{"formula": "first transition state of Al-N bond breaking in the wet etching of AlN by aqueous H2PO4⁻ (cluster model Al(OH)2(H2O)-NHAl(OH)2(H2O))", "case": "3 further explicit waters, etchant at 1 mol/L, a path on which the metal first binds the new group; at this point: Al-O forms", "xc": "ωB97M-V/SMD//B3LYP-D4", "Al-O Wiberg bond order (forming bond)": 0.20}